Compound, Space group, Functional, Surface energy [J/m²]
Ti10O19 (20-9), "C2/m, No. 12", r²SCAN, 0.88